First-principles data

We ran harmonic transition-state theory on rev-vdW-DF2 on SiH₃CH₃* → SiH₂CH₃* + H* on the Si-terminated Mo₅Si₃(110) surface (remark: this method missed its lab check on barriers; the barrier may be too low, as DFT didn't follow the whole path; it probably has a faster way to split) and found that its log10 of the rate constant of the forward reaction in s⁻¹ at 200 °C is 12.7, its log10 of the rate constant of the forward reaction in s⁻¹ at 300 °C is 12.7, its log10 of the rate constant of the forward reaction in s⁻¹ at 400 °C is 12.7, its common logarithm of the rate constant of the back reaction in s⁻¹ per site, at 300 °C and unit coverages is 6.6 and its log10 of the fraction of gas-phase collisions with the surface that lead to reaction at 300 °C is 0.0.
When the reaction SiH3N(CH3)2* → N(CH3)2* + SiH3* on Ni-terminated δ-Ni2Si(100) (axes b < a < c) precovered with 3.8 N(CH3)2 per nm² (1.05 nm² cell) is calculated with harmonic transition-state theory on rev-vdW-DF2 (remark: this method missed its lab check on clean surfaces' barriers; the surface itself rearranges; the layer rearranges into a higher form than its reference, and a lower one may exist; the barrier may be too high, as the path starts above the reactants' lowest state; may be too fast, as any rise to the separated fragments isn't counted), the log10 of the rate constant of the forward reaction in s⁻¹ at 200 °C is -10.2, the log10 of the rate constant of the forward reaction in s⁻¹ at 300 °C is -6.4 and the log10 of the rate constant of the forward reaction in s⁻¹ at 400 °C is -3.8.
When the reaction Ru(cymene)(tmm)* → Ru(cyclo[C(CH(CH3)2)CHCHC(CH2)CHCH])(tmm)* + H* on Ru(0001) precovered with 5.0 O per nm² (1.59 nm² cell, cymene: p-cymene, tmm: trimethylenemethane) is calculated with harmonic transition-state theory on optB88-vdW//rev-vdW-DF2 (remark: the same calculation in rev-vdW-DF2 missed its lab check on clean surfaces' barriers; may be too fast, as any rise to the separated fragments isn't counted), the log10 of the rate constant of the forward reaction in s⁻¹ at 200 °C is 7.3, the log10 of the rate constant of the forward reaction in s⁻¹ at 300 °C is 8.3 and the log10 of the rate constant of the forward reaction in s⁻¹ at 400 °C is 9.1.
We ran harmonic transition-state theory on RPBE//rev-vdW-DF2 on the reaction Al(C2H5)(EtCp)* → Al(C2H5)* + (EtCp)* on Al/Ir-terminated IrAl(110) (remark: an adsorbate's ring lies on the surface, and has nearly left its metal) and found that its log10 of the rate constant of the forward reaction in s⁻¹ at 200 °C is 10.1, its log10 of the rate constant of the forward reaction in s⁻¹ at 300 °C is 10.8 and its log10 of the rate constant of the forward reaction in s⁻¹ at 400 °C is 11.2.
We ran harmonic transition-state theory on RPBE//rev-vdW-DF2 on the reaction NH3* → NH2* + H* on Mo(321) precovered with 2.7 CH2CHCH2 per nm² (1.11 nm² cell) and found that its log10 of the rate constant of the forward reaction in s⁻¹ at 200 °C is 4.9, its log10 of the rate constant of the forward reaction in s⁻¹ at 300 °C is 6.1, its log10 of the rate constant of the forward reaction in s⁻¹ at 400 °C is 7.0 and its common logarithm of the rate constant of the back reaction in s⁻¹ per site, at 300 °C and unit coverages is -1.5.
We ran harmonic transition-state theory on optB88-vdW//rev-vdW-DF2 on Si₂H₆* dissociation to 2 SiH₃* on the Si termination of TaSi₂(101̄2), precovered with 9.2 Cl per nm² (1.53 nm² cell) (remark: the same calculation in rev-vdW-DF2 missed its lab check on clean surfaces' barriers; the surface itself rearranges; the layer rearranges into a lower form than its reference; it may split as it lands; the layer has a lower arrangement that the search missed; counts from the reactant's rearranged layer; the top may be too high, as its layer is in a higher form than the reactant's; may include a further rebuilding of the surface; the layer is metastable; only an estimate, as no saddle converged) and found that its log10 of the rate constant of the forward reaction in s⁻¹ at 200 °C is -21.8, its log10 of the rate constant of the forward reaction in s⁻¹ at 300 °C is -16.4 and its log10 of the rate constant of the forward reaction in s⁻¹ at 400 °C is -12.6.
When SiClCH₃(ads) → SiCH₃(ads) + Cl(ads) on NiSi(010) (Ni/Si termination, b < a < c) is calculated with harmonic transition-state theory on optB88-vdW//rev-vdW-DF2 (remark: the same calculation in rev-vdW-DF2 missed its lab check on barriers; the surface itself rearranges; the barrier may be too low, as DFT didn't follow the whole path), the log10 of the rate constant of the forward reaction in s⁻¹ at 200 °C is 8.3, the log10 of the rate constant of the forward reaction in s⁻¹ at 300 °C is 9.1, the log10 of the rate constant of the forward reaction in s⁻¹ at 400 °C is 9.6 and the common logarithm of the rate constant of the back reaction in s⁻¹ per site, at 300 °C and unit coverages is 6.5.
We ran harmonic transition-state theory on r2SCAN+rVV10//rev-vdW-DF2 on the reaction Mo(N(CH3)2)4* → Mo(N(CH3)2)3* + N(CH3)2* on Si-terminated tetragonal MoSi2(112) precovered with 19.4 Mo per nm² (1.65 nm² cell) (remark: the same calculation in rev-vdW-DF2 missed its lab check on clean surfaces' barriers; may be too fast, as any rise to the separated fragments isn't counted) and found that its log10 of the rate constant of the forward reaction in s⁻¹ at 200 °C is 9.2, its log10 of the rate constant of the forward reaction in s⁻¹ at 300 °C is 9.8, its log10 of the rate constant of the forward reaction in s⁻¹ at 400 °C is 10.2 and its log10 of the fraction of gas-phase collisions with the surface that lead to reaction at 300 °C is 0.0.
We ran harmonic transition-state theory on rev-vdW-DF2 on Si₃H₈* → SiH₃SiHSiH₃* + H* on Co/Si-terminated CoSi(100) with 3.4 preadsorbed CH₂CHCH₂ per nm² (1.17 nm² cell) (remark: this method missed its lab check on clean surfaces' barriers; the layer rearranges into a higher form than its reference, and a lower one may exist; it may split as it lands) and found that its log10 of the rate constant of the forward reaction in s⁻¹ at 200 °C is 8.0, its log10 of the rate constant of the forward reaction in s⁻¹ at 300 °C is 8.7 and its log10 of the rate constant of the forward reaction in s⁻¹ at 400 °C is 9.2.
We ran harmonic transition-state theory on RPBE//rev-vdW-DF2 on the reaction Pt(CH3)3(Cp)* → Pt(cyclo[CCHCHCHCH])(CH3)3* + H* on Si-terminated PtSi(011) (axes b < a < c) precovered with 2.5 H per nm² (1.58 nm² cell) (remark: may be too fast, as any rise to the separated fragments isn't counted; the reactant is unbound in this method, so this means little) and found that its log10 of the rate constant of the forward reaction in s⁻¹ at 200 °C is 4.3, its log10 of the rate constant of the forward reaction in s⁻¹ at 300 °C is 5.7 and its log10 of the rate constant of the forward reaction in s⁻¹ at 400 °C is 6.7.
When the transfer of CH₃ from adsorbed Si(CH₃)₃(OC(CH₃)(CHC(CH₃)(O))) to the Pt(111) surface to leave adsorbed Si(CH₃)₂(OC(CH₃)(CHC(CH₃)(O))) is calculated with harmonic transition-state theory on RPBE//rev-vdW-DF2 (remark: the reactant is unbound in this method, so this means little), the log10 of the rate constant of the forward reaction in s⁻¹ at 200 °C is -4.8, the log10 of the rate constant of the forward reaction in s⁻¹ at 300 °C is -2.0 and the log10 of the rate constant of the forward reaction in s⁻¹ at 400 °C is 0.0.
We ran harmonic transition-state theory on r2SCAN+rVV10//rev-vdW-DF2 on the elementary step CH₃CH₂OH* → CH₂CH₂OH* + H* on CO-covered Ir(111) with 7.8 preadsorbed CO per nm² (1.03 nm² cell) (remark: the same calculation in rev-vdW-DF2 missed its lab check on clean surfaces' barriers; the layer rearranges into a higher form than its reference, and a lower one may exist; the barrier may be too high, as the path starts above the reactants' lowest state) and found that its log10 of the rate constant of the forward reaction in s⁻¹ at 200 °C is 1.3, its log10 of the rate constant of the forward reaction in s⁻¹ at 300 °C is 3.2, its log10 of the rate constant of the forward reaction in s⁻¹ at 400 °C is 4.5 and its common logarithm of the rate constant of the back reaction in s⁻¹ per site, at 300 °C and unit coverages is 5.8.
When the reaction Hf(N(CH3)2)3(Cp)* + H* → Hf(N(CH3)2)2(Cp)* + HN(CH3)2* on Si-terminated HfSi(210) (axes b < c < a) is calculated with harmonic transition-state theory on rev-vdW-DF2 (remark: this method missed its lab check on barriers; only an estimate, as no saddle converged), the log10 of the forward rate coefficient in s⁻¹ per surface site at 200 °C, for unit coverages of the reactants is -5.6, the log10 of the forward rate coefficient in s⁻¹ per surface site at 300 °C, for unit coverages of the reactants is -2.5, the log10 of the forward rate coefficient in s⁻¹ per surface site at 400 °C, for unit coverages of the reactants is -0.4 and the common logarithm of the rate constant of the back reaction in s⁻¹ per site, at 300 °C and unit coverages is -17.1.
When the dissociative step AlCl → Al + Cl with all species adsorbed on Al/Ru-terminated RuAl(110) is calculated with harmonic transition-state theory on rev-vdW-DF2 (remark: this method missed its lab check on barriers), the log10 of the rate constant of the forward reaction in s⁻¹ at 200 °C is 5.6, the log10 of the rate constant of the forward reaction in s⁻¹ at 300 °C is 6.8, the log10 of the rate constant of the forward reaction in s⁻¹ at 400 °C is 7.6, the common logarithm of the rate constant of the back reaction in s⁻¹ per site, at 300 °C and unit coverages is 10.2 and the log10 of the fraction of gas-phase collisions with the surface that lead to reaction at 300 °C is 0.0.
When the reaction Rh(EtCp)(chd)* → Rh(chd)* + (EtCp)* on Rh(211) precovered with 7.3 CO per nm² (1.78 nm² cell, chd: 1,3-cyclohexadiene) is calculated with harmonic transition-state theory on rev-vdW-DF2 (remark: this method missed its lab check on clean surfaces' barriers; the barrier may be far too high, as the path may not begin at the reactant's lowest pose; a lower path may have been missed; may be too fast, as any rise to the separated fragments isn't counted), the log10 of the rate constant of the forward reaction in s⁻¹ at 200 °C is -5.6, the log10 of the rate constant of the forward reaction in s⁻¹ at 300 °C is -2.6, the log10 of the rate constant of the forward reaction in s⁻¹ at 400 °C is -0.5 and the log10(reaction probability per collision from the gas) at 300 °C, site blocking by the layer ignored is 0.0.
When the reaction WOF4* → WF4* + O* on Si-terminated tetragonal WSi2(112) precovered with 4.8 CH3 per nm² (1.24 nm² cell) is calculated with harmonic transition-state theory on RPBE//rev-vdW-DF2 (remark: the surface itself rearranges; the layer rearranges into a higher form than its reference, and a lower one may exist; a lower path may have been missed; DFT didn't follow the whole path; may be too fast, as any rise to the separated fragments isn't counted), the log10 of the rate constant of the forward reaction in s⁻¹ at 200 °C is -16.0, the log10 of the rate constant of the forward reaction in s⁻¹ at 300 °C is -11.2, the log10 of the rate constant of the forward reaction in s⁻¹ at 400 °C is -7.9 and the log10(reaction probability per collision from the gas) at 300 °C, site blocking by the layer ignored is -27.9.
When Si₂H₆* + F* → SiH₃SiH₂* + HF* on Si/Ti-terminated C54-type TiSi₂(131) (a < b < c setting) is calculated with harmonic transition-state theory on rev-vdW-DF2 (remark: this method missed its lab check on barriers), the log10 of the forward rate coefficient in s⁻¹ per surface site at 200 °C, for unit coverages of the reactants is -9.3, the log10 of the forward rate coefficient in s⁻¹ per surface site at 300 °C, for unit coverages of the reactants is -5.5 and the log10 of the forward rate coefficient in s⁻¹ per surface site at 400 °C, for unit coverages of the reactants is -2.8.
We ran harmonic transition-state theory on r2SCAN+rVV10//rev-vdW-DF2 on the reaction Co(tmeda)Cl2* → CoCl2* + tmeda* on Si-terminated CoSi2(111) precovered with 5.4 CH3 per nm² (1.49 nm² cell, tmeda: tetramethylethylenediamine) (remark: the same calculation in rev-vdW-DF2 missed its lab check on clean surfaces' barriers; the surface itself rearranges; DFT didn't follow the whole path; may be too fast, as any rise to the separated fragments isn't counted) and found that its log10 of the rate constant of the forward reaction in s⁻¹ at 200 °C is 3.9, its log10 of the rate constant of the forward reaction in s⁻¹ at 300 °C is 5.4 and its log10 of the rate constant of the forward reaction in s⁻¹ at 400 °C is 6.4.
When the reaction Hdmap* → dmap* + H* on Al-terminated Ni2Al3(10-11) (Hdmap: 1-dimethylamino-2-propanol, dmap: 1-dimethylamino-2-propoxide) is calculated with harmonic transition-state theory on optB88-vdW//rev-vdW-DF2 (remark: the same calculation in rev-vdW-DF2 missed its lab check on barriers), the log10 of the rate constant of the forward reaction in s⁻¹ at 200 °C is 12.6, the log10 of the rate constant of the forward reaction in s⁻¹ at 300 °C is 12.7, the log10 of the rate constant of the forward reaction in s⁻¹ at 400 °C is 12.7, the common logarithm of the rate constant of the back reaction in s⁻¹ per site, at 300 °C and unit coverages is -4.4 and the log10 of the fraction of gas-phase collisions with the surface that lead to reaction at 300 °C is 0.0.
We ran harmonic transition-state theory on RPBE//rev-vdW-DF2 on Br abstraction from ZrBr₄* by adsorbed Al(CH₃CH(CH₂)CH₃)2, giving Al(CH₃CH(CH₂)CH₃)2Br* and ZrBr₃*, on D023-structured ZrAl₃(110) with Al termination (remark: further bonds break past the saddle) and found that its log10 of the forward rate coefficient in s⁻¹ per surface site at 200 °C, for unit coverages of the reactants is 6.1, its log10 of the forward rate coefficient in s⁻¹ per surface site at 300 °C, for unit coverages of the reactants is 7.3, its log10 of the forward rate coefficient in s⁻¹ per surface site at 400 °C, for unit coverages of the reactants is 8.2 and its common logarithm of the rate constant of the back reaction in s⁻¹ per site, at 300 °C and unit coverages is 11.3.
When *TiF₄ + *H → *TiF₃ + *HF on the mixed Si/Ti-terminated Ti₅Si₃(0001) surface is calculated with harmonic transition-state theory on optB88-vdW//rev-vdW-DF2 (remark: the same calculation in rev-vdW-DF2 missed its lab check on barriers; the program warned about an electronic state), the log10 of the forward rate coefficient in s⁻¹ per surface site at 200 °C, for unit coverages of the reactants is -17.7, the log10 of the forward rate coefficient in s⁻¹ per surface site at 300 °C, for unit coverages of the reactants is -12.3, the log10 of the forward rate coefficient in s⁻¹ per surface site at 400 °C, for unit coverages of the reactants is -8.5 and the common logarithm of the rate constant of the back reaction in s⁻¹ per site, at 300 °C and unit coverages is 7.1.
We ran harmonic transition-state theory on optB88-vdW//rev-vdW-DF2 on the N₂H₄* + CH₃O* → CH₃OH* + NH₂NH* step on the (100) surface of HfN with mixed Hf/N termination (remark: the same calculation in rev-vdW-DF2 missed its lab check on barriers; a lower minimum lies just before the saddle) and found that its log10 of the forward rate coefficient in s⁻¹ per surface site at 200 °C, for unit coverages of the reactants is 5.4, its log10 of the forward rate coefficient in s⁻¹ per surface site at 300 °C, for unit coverages of the reactants is 6.6 and its log10 of the forward rate coefficient in s⁻¹ per surface site at 400 °C, for unit coverages of the reactants is 7.4.
When the reaction Ni(acac)2* → Ni(acac)* + acac* on Al-terminated NiAl(100) (acac: acetylacetonate) is calculated with harmonic transition-state theory on RPBE//rev-vdW-DF2, the log10 of the rate constant of the forward reaction in s⁻¹ at 200 °C is 9.2, the log10 of the rate constant of the forward reaction in s⁻¹ at 300 °C is 9.8, the log10 of the rate constant of the forward reaction in s⁻¹ at 400 °C is 10.3, the common logarithm of the rate constant of the back reaction in s⁻¹ per site, at 300 °C and unit coverages is 2.0 and the log10 of the fraction of gas-phase collisions with the surface that lead to reaction at 300 °C is 0.0.
When Cu(acac)2* ⟶ Cu(acac)* + acac* over Al-terminated θ-CuAl₂(001) at a precoverage of 3.8 CH₃ nm⁻² (1.83 nm² cell, acac: acetylacetonate) is calculated with harmonic transition-state theory on RPBE//rev-vdW-DF2 (remark: the surface itself rearranges; an adsorbed state may be short-lived; it may split as it lands; the search may have missed a lower arrangement of the layer; may be too fast, as any rise to the separated fragments isn't counted), the log10 of the rate constant of the forward reaction in s⁻¹ at 200 °C is 9.2, the log10 of the rate constant of the forward reaction in s⁻¹ at 300 °C is 9.8 and the log10 of the rate constant of the forward reaction in s⁻¹ at 400 °C is 10.2.
When the reaction SiCH3* → CH3* + Si* on Si-terminated NbSi2(10-12) precovered with 9.8 C per nm² (1.53 nm² cell) is calculated with harmonic transition-state theory on r2SCAN+rVV10//rev-vdW-DF2 (remark: the same calculation in rev-vdW-DF2 missed its lab check on clean surfaces' barriers; the surface itself rearranges; the layer rearranges into a lower form than its reference; the layer has a lower arrangement that the search missed; counts from the reactant's rearranged layer; the top may be too high, as its layer is in a higher form than the reactant's; the search may have missed a lower arrangement of the layer; may include a further rebuilding of the surface; the layer is metastable), the log10 of the rate constant of the forward reaction in s⁻¹ at 200 °C is -6.6, the log10 of the rate constant of the forward reaction in s⁻¹ at 300 °C is -3.2 and the log10 of the rate constant of the forward reaction in s⁻¹ at 400 °C is -0.9.
When dissociation of adsorbed Al(Me-amd) into adsorbed Al and adsorbed Me-amd on Co(0001) (Me-amd: N,N'-dimethylacetamidinate) is calculated with harmonic transition-state theory on rev-vdW-DF2 (remark: this method missed its lab check on barriers), the log10 of the rate constant of the forward reaction in s⁻¹ at 200 °C is 0.0, the log10 of the rate constant of the forward reaction in s⁻¹ at 300 °C is 1.9, the log10 of the rate constant of the forward reaction in s⁻¹ at 400 °C is 3.2 and the common logarithm of the rate constant of the back reaction in s⁻¹ per site, at 300 °C and unit coverages is 10.5.
When the reaction Sc(MeCp)* → Sc(cyclo[C(CH2)CHCHCHCH])* + H* on Sc/Si-terminated ScSi(010) (axes c < a < b) is calculated with harmonic transition-state theory on RPBE//rev-vdW-DF2 (remark: the barrier may be too low, as DFT didn't follow the whole path), the log10 of the rate constant of the forward reaction in s⁻¹ at 200 °C is 6.9, the log10 of the rate constant of the forward reaction in s⁻¹ at 300 °C is 7.8, the log10 of the rate constant of the forward reaction in s⁻¹ at 400 °C is 8.5 and the common logarithm of the rate constant of the back reaction in s⁻¹ per site, at 300 °C and unit coverages is 5.2.